DFT results

Crystal, Space group, System, Functional, Remark, Result
monoclinic Tl2Pb2Se3(1 1 0) slab, C2/m, 8.2 Å film, DFT-HSE06, -, calculated smallest direct gap 2.047 eV
monoclinic Cu2CdSiS3Se, Cm, "point defect Cl_S (site 1 of 2), 1 in 12", r²SCAN+D3(BJ)-ATM+SOC, doubtful, substitution energy 1.73 eV